Computed values

Q: What does DFT (r2SCAN) give for orthorhombic Ba2CdO3 (space group Immm)?
A: The computed smallest direct gap is 2.318 eV.

Task: estimate the HSE12 result for monoclinic As2Se3 (space group C2/m).
Answer: computed smallest direct gap 1.295 eV
In the lab, As2Se3 (phase not stated) shows a smallest direct gap of 2.2 eV (single crystal, optical absorption and photoconduction).

Task: estimate the mTASK result for rhombohedral Mg2Cd3S5 (space group R3m) (at p = 2 GPa).
Answer: computed smallest direct gap 3.676 eV

Task: estimate the evGW0@r2SCAN result for monoclinic Zn5Se3STe (space group Cm) (under biaxial strain of +1% in the (001) plane).
Answer: computed smallest direct gap 2.457 eV